DFT results

- AsTe2 in P21, neutral As vacancy (site 1 of 2), 36-atom cell: r2SCAN+D3(BJ) avg. 1NN radial relaxation around the defect (+ outward, − inward) 0.134 angstrom, maximum host-atom displacement Δr_max 0.851 angstrom
- Ca2Cu3ZnGe4 (calcium copper zinc germanide) in P-4m2, neutral Cu on the Ge site (Cu_Ge) (site 2 of 3), 30-atom host supercell: r²SCAN avg. 1NN radial relaxation around the defect (+ outward, − inward) 0.019 angstrom, maximum host-atom displacement Δr_max 0.105 angstrom
- C2GeInSc4 in P-6m2, neutral Ge on the C site (Ge_C), 32-atom host supercell: r²SCAN avg. 1NN radial relaxation around the defect (+ outward, − inward) 0.201 angstrom, maximum host-atom displacement Δr_max 0.244 angstrom
- Al2As3Ga2Sb in P3m1, neutral As on the Al site (As_Al) (site 1 of 2), 32-atom host supercell: r²SCAN avg. 1NN radial relaxation around the defect (+ outward, − inward) 0.118 angstrom, maximum host-atom displacement Δr_max 0.135 angstrom
- PtNi3 in I4/mmm, neutral Pt vacancy, 32-atom cell: r²SCAN avg. 1NN radial relaxation around the defect (+ outward, − inward) -0.061 angstrom, maximum host-atom displacement Δr_max 0.086 angstrom
- Cd2OS in Cmc21, neutral vacant Cd site (Va_Cd) (4-fold site), 32-atom host supercell: r²SCAN (remark: doubtful: a label or description may not fit the structure that was computed) avg. 1NN radial relaxation around the defect (+ outward, − inward) 0.267 angstrom
- GaAl7As8 in Amm2, neutral Al vacancy (site 2 of 4), 64-atom cell: r²SCAN avg. 1NN radial relaxation around the defect (+ outward, − inward) -0.054 angstrom, maximum host-atom displacement Δr_max 0.059 angstrom
- zircon-type CrLuO4, neutral vacant O site (Va_O), 36-atom host supercell: r²SCAN avg. 1NN radial relaxation around the defect (+ outward, − inward) 0.117 angstrom, maximum host-atom displacement Δr_max 0.272 angstrom
- AgAu3Sn in C2/c, neutral Sn vacancy, 30-atom cell: GGA-PBEsol avg. 1NN radial relaxation around the defect (+ outward, − inward) -0.077 angstrom, maximum host-atom displacement Δr_max 0.113 angstrom
- K2NaLiTe2 (potassium sodium lithium telluride) in P-4m2, neutral vacant Te site (Va_Te), 24-atom host supercell: r²SCAN avg. 1NN radial relaxation around the defect (+ outward, − inward) -0.095 angstrom, maximum host-atom displacement Δr_max 0.415 angstrom
- intermetallic BaPt2Ga2 in I4/mmm, neutral vacant Ga site (Va_Ga), 25-atom host supercell: r²SCAN avg. 1NN radial relaxation around the defect (+ outward, − inward) 0.171 angstrom, maximum host-atom displacement Δr_max 0.186 angstrom
- intermetallic Sc4AgCu2Al in R-3m, neutral Cu on the Ag site (Cu_Ag), 32-atom host supercell: r²SCAN avg. 1NN radial relaxation around the defect (+ outward, − inward) -0.074 angstrom, maximum host-atom displacement Δr_max 0.077 angstrom
- intermetallic Pt4NiCuAl9 in Cm, neutral vacant Pt site (Va_Pt) (site 1 of 4), 45-atom host supercell: r²SCAN avg. 1NN radial relaxation around the defect (+ outward, − inward) -0.252 angstrom, maximum host-atom displacement Δr_max 0.636 angstrom
- Fe14AlSi (iron aluminum silicide) in P4/mmm, neutral vacant Fe site (Va_Fe) (site 5 of 5), 32-atom host supercell: r²SCAN avg. 1NN radial relaxation around the defect (+ outward, − inward) -0.036 angstrom, maximum host-atom displacement Δr_max 0.161 angstrom
- BiSb5Se2Te7 in P3m1, neutral Te on the Sb site (Te_Sb) (site 4 of 5), 45-atom host supercell: r2SCAN+D3(BJ) avg. 1NN radial relaxation around the defect (+ outward, − inward) 0.010 angstrom, maximum host-atom displacement Δr_max 0.056 angstrom
- intermetallic Sc6ZnAl5 in Cmmm, neutral vacant Sc site (Va_Sc) (14-fold site), 36-atom host supercell: r²SCAN avg. 1NN radial relaxation around the defect (+ outward, − inward) -0.140 angstrom, maximum host-atom displacement Δr_max 0.429 angstrom
- AsCuO4Pb in P-1, neutral Cu on the Pb site (Cu_Pb), 28-atom host supercell: r²SCAN avg. 1NN radial relaxation around the defect (+ outward, − inward) 0.028 angstrom, maximum host-atom displacement Δr_max 0.640 angstrom
- La5Y3S8 (lanthanum yttrium sulfide) in R-3m, neutral Y on the La site (Y_La) (site 1 of 3), 32-atom host supercell: r²SCAN avg. 1NN radial relaxation around the defect (+ outward, − inward) -0.097 angstrom, maximum host-atom displacement Δr_max 0.097 angstrom
- HfCoIn5 in P4/mmm, neutral Hf-on-Co antisite, 28-atom cell: r²SCAN avg. 1NN radial relaxation around the defect (+ outward, − inward) 0.139 angstrom, maximum host-atom displacement Δr_max 0.139 angstrom
- SSeTe2Zn4 in Pmm2, neutral vacant S site (Va_S), 32-atom host supercell: HSE avg. 1NN radial relaxation around the defect (+ outward, − inward) 0.005 angstrom, maximum host-atom displacement Δr_max 0.728 angstrom
- Pb2CdSe3 in P-3m1, neutral Pb-on-Cd antisite, 24-atom cell: HSE avg. 1NN radial relaxation around the defect (+ outward, − inward) 0.118 angstrom, maximum host-atom displacement Δr_max 0.118 angstrom
- intermetallic CaMg11Pd in P-1, neutral Pd on the Mg site (Pd_Mg) (next to 2 Ca, 9 Mg and 1 Pd), 26-atom host supercell: r²SCAN avg. 1NN radial relaxation around the defect (+ outward, − inward) -0.114 angstrom, maximum host-atom displacement Δr_max 0.561 angstrom
- Li2MnF5 (lithium manganese fluoride) in C2/c, neutral vacant F site (Va_F) (next to 2 Li and 1 Mn), 32-atom host supercell: HSE avg. 1NN radial relaxation around the defect (+ outward, − inward) 0.251 angstrom, maximum host-atom displacement Δr_max 0.403 angstrom
- Y5Sc3As8 (yttrium scandium arsenide) in R-3m, neutral vacant As site (Va_As) (next to 3 Sc and 3 Y), 32-atom host supercell: r²SCAN avg. 1NN radial relaxation around the defect (+ outward, − inward) 0.069 angstrom, maximum host-atom displacement Δr_max 0.095 angstrom
- SrRu2GeAs in I4mm, neutral Sr vacancy, 25-atom cell: r²SCAN avg. 1NN radial relaxation around the defect (+ outward, − inward) -0.006 angstrom, maximum host-atom displacement Δr_max 0.040 angstrom
- intermetallic TiRh7 in Fm-3m, neutral vacant Ti site (Va_Ti), 32-atom host supercell: r²SCAN avg. 1NN radial relaxation around the defect (+ outward, − inward) -0.013 angstrom, maximum host-atom displacement Δr_max 0.013 angstrom
- intermetallic TiMo5IrAg in Pmm2, neutral vacant Mo site (Va_Mo) (site 1 of 3), 32-atom host supercell: r²SCAN avg. 1NN radial relaxation around the defect (+ outward, − inward) -0.026 angstrom, maximum host-atom displacement Δr_max 0.203 angstrom
- V6WSi in Pm-3, neutral V vacancy, 32-atom cell: r²SCAN avg. 1NN radial relaxation around the defect (+ outward, − inward) -0.010 angstrom, maximum host-atom displacement Δr_max 0.325 angstrom
- CsIrS2 in P63/mmc, neutral Cs vacancy, 32-atom cell: r²SCAN avg. 1NN radial relaxation around the defect (+ outward, − inward) 0.000 angstrom, maximum host-atom displacement Δr_max 0.043 angstrom
- Bi2STe2 in P-1, neutral Te on the Bi site (Te_Bi) (6-fold site), 30-atom host supercell: GGA-PBEsol avg. 1NN radial relaxation around the defect (+ outward, − inward) -0.067 angstrom, maximum host-atom displacement Δr_max 0.152 angstrom
- La2FeNiGe4 in Amm2, neutral Ni vacancy, 32-atom cell: r²SCAN avg. 1NN radial relaxation around the defect (+ outward, − inward) -0.003 angstrom, maximum host-atom displacement Δr_max 0.107 angstrom
- intermetallic MgY3Rh8 in Cm, neutral vacant Rh site (Va_Rh) (site 1 of 4), 36-atom host supercell: r²SCAN avg. 1NN radial relaxation around the defect (+ outward, − inward) -0.029 angstrom, maximum host-atom displacement Δr_max 0.117 angstrom